Calculated properties

| formula | symmetry | functional | remark | net spin moment [Bohr magnetons per atom] |
|---|---|---|---|---|
| orthorhombic Hf₂WTiO₈ | Cmm2, #35 | r²SCAN | doubtful | 0.17 |